Computed values

(110) Al2CoRh surface [Fm-3m, cubic], 8.2-Å-thick slab; DFT-HSE06; calculated E_gap: 0.00 eV
(101) GaCoZr4 surface [P4/mcc, tetragonal], 6.2-Å-thick slab; vdW-DF-C09; calculated E_gap: 0.00 eV
NiPt2Co [Pmm2, orthorhombic]; rev-vdW-DF2; calculated E_gap: 0.00 eV
(11-20) Zn2CuBa surface [R-3m, rhombohedral], 8.5-Å-thick slab; DFT-r2SCAN; calculated E_gap: 0.00 eV
SnTaSSe3 [Pm, monoclinic]; HSE06+D3(BJ); calculated E_gap: 0.00 eV
V4N2PAs [P-6m2, hexagonal]; HSEsol; calculated E_gap: 0.00 eV
WSi2C3, slab cut parallel to the (010) plane, slab thickness of about 14 Å, indexed in the ordered cell, C atoms nearest the surface replaced with Sn; vdW-DF3-opt1; calculated E_gap: 0.00 eV
(10-10) GaIr3Y2 surface [P63/mmc, hexagonal], 14.2-Å-thick slab; HISS; calculated E_gap: 0.00 eV